First-principles data

Q: What does MACE-MPA-0 (machine-learned potential) give for monoclinic HgYOSe (C2) (remark: doubtful)?
A: The compression modulus is 31 GPa.

Q: What does PBEsol give for hexagonal ordered V2CS0.5Se0.5 (P-6m2)?
A: The compression modulus is 208 GPa.

Q: What does r2SCAN give for orthorhombic ordered Al0.4In0.6N (Imm2)?
A: The compression modulus is 166 GPa.

Q: What does PBEsol give for orthorhombic ordered TiPTe0.5Se0.5 (Imm2)?
A: The compression modulus is 117 GPa.